Calculated properties

Formula  Symmetry  Method  Remark  Result
palladium(II) fluoride (PdF2)  P3121  DFT-r2SCAN  -  energy spacing of the two uppermost valence bands 0.02 eV
NbAu8  I4/mmm  DFT-r2SCAN  -  DOS(EF) (with SOC) 0.42 per eV per atom
Mg2Ag5Al  Pbam  DFT-r2SCAN  -  real dielectric function ε1(633 nm) -15; imaginary part of the dielectric function at 633 nm 17
Ag5Au5Ga2  C2/m  DFT-r2SCAN  -  mean Bader effective charge QB of Ag 0.17 e; mean Bader effective charge QB of Au -0.42 e; mean Bader effective charge QB of Ga 0.64 e
Sc3IrZn3Ge2  P-62m  DFT-r2SCAN  metallic, and in good metals electrons carry most of the heat  κel at 300 K from the Wiedemann–Franz relation 14 W/mK; B/G ratio 1.92; speed of sound (longitudinal) 5.05 km s⁻¹; shear sound velocity 2.80 km s⁻¹; mean sound velocity vm 3.12 km s⁻¹; Debye temperature (ΘD) 360 K; lower limit of lattice thermal conductivity 0.89 W/mK
La2Zn2In3  Cmcm  DFT-r2SCAN  -  shear modulus μ 40.6 GPa; Young's modulus of elasticity 99.8 GPa; Poisson coefficient 0.23; density 6.96 g/cc; bulk modulus 61.3 GPa; elastic anisotropy index Aᵁ 0.20
strontium ferrate(IV) (SrFeO3)  P21/m  r2SCAN+U  -  formation energy -2.1 eV per atom
Sb2F7  P21/m  r2SCAN+rVV10  -  incompressibility 26 GPa
PdGe4  Ccce  DFT-r2SCAN  -  Vzz(Pd) -1.87 ×10²¹ V/m²; η of the EFG at Pd 0.30; size of the Pd NMR quadrupolar coupling CQ 29.8 MHz; highest-frequency Pd NQR line 8.78 MHz; Vzz(Ge) -2.08 ×10²¹ V/m²; η of the EFG at Ge 0.58
Ti2Ni3  Cmcm  DFT-r2SCAN  -  formation energy -0.4 eV per atom
PaNpZr2N4  P2/m  DFT-r2SCAN  -  V/N 13 A^3/atom
Ca3In4Ge2  P-62m  DFT-r2SCAN  -  V/N 25 A^3/atom
Y2MnC2  Pnma  DFT-r2SCAN  With all its spins parallel, the crystal lies 31 meV per spin above this order in r2SCAN, which is far less than in the model. So its spins don't follow the model, and none of these values can be relied on  ⟨μ_spin(Mn)⟩ within atomic spheres 1.09 μB
ScHfSnC  P-3m1  DFT-r2SCAN  -  Vzz(Sc) 1.81 ×10²¹ V/m²; η of the EFG at Sc 0.00; size of the Sc NMR quadrupolar coupling CQ 9.60 MHz; highest-frequency Sc NQR line 2.06 MHz; Vzz(Hf) 6.33 ×10²¹ V/m²; η of the EFG at Hf 0.00
Y5AuTe4  I4/m  r2SCAN+rVV10  -  plasma frequency ωp 1.65 eV; r.m.s. Fermi speed 3.20 ×10⁵ m/s; ρ·λ 61.3 ×10⁻¹⁶ Ω m²; minimum plasma energy ħω_p 1.44 eV; Drude plasma energy (maximum over directions) 1.75 eV; ρ × λ (best axis) 57.2 ×10⁻¹⁶ Ω m²
BaNpO2(PO4)·H2O  P21/c  DFT-r2SCAN  -  E_hull 0.0 meV per atom; cohesive energy per atom 5.49 eV per atom; density 5.51 g/cc; ΔHf (incl. SOC) -2.635 eV per atom
TiAu6In2  C2/m  DFT-r2SCAN  -  absorption cross section per unit volume of a small sphere in water from 400 to 700 nm 13 μm²/μm³; absorption cross section per unit volume of a small sphere in water from 700 to 1350 nm 3.8 μm²/μm³
Cs3VCl6·4H2O  Immm  r2SCAN+U shifted to the HSE06 gap  -  a-axis refractive index at 589 nm 1.57; b-axis refractive index at 589 nm 1.62; nc(589 nm) 1.57
SrMnSeO6  P312  r2SCAN + spin-orbit coupling  -  magnetic anisotropy constant K 0.084 MJ/m³; MAE 0.059 meV per magnetic atom
C11H12Cl2  P-1  r2SCAN+rVV10  -  shear modulus μ 6.0 GPa; Young's modulus of elasticity 14.8 GPa; Poisson coefficient 0.24; density 1.41 g/cc; bulk modulus 9.1 GPa; elastic anisotropy index Aᵁ 1.3
K2S2  P-62m  r2SCAN+rVV10  -  3p-projected electron count per K site in the occupied bands 6.0; centre of gravity of the occupied K 3p states with respect to the top of the valence band -13.46 eV; 3p-projected electron count per S site in the occupied bands 4.8; centre of gravity of the occupied S 3p states with respect to the top of the valence band -2.10 eV
Y4InAlO  Cmcm  DFT-r2SCAN  metallic, and in good metals electrons carry most of the heat  B/G ratio 1.66; speed of sound (longitudinal) 5.07 km s⁻¹; shear sound velocity 2.93 km s⁻¹; mean sound velocity vm 3.25 km s⁻¹; Debye temperature (ΘD) 333 K; lower limit of lattice thermal conductivity 0.72 W/mK
lithium aluminum nitride (Li3AlN2)  Ia-3  DFT-r2SCAN  -  energy spacing of the two uppermost valence bands 0.00 eV
C18H9Cl2F3N4O  P21  r2SCAN+rVV10  -  mean Bader effective charge QB of C 0.35 e; mean Bader effective charge QB of H 0.15 e; mean Bader effective charge QB of O -1.20 e; mean Bader effective charge QB of N -1.03 e; mean Bader effective charge QB of Cl -0.18 e; mean Bader effective charge QB of F -0.68 e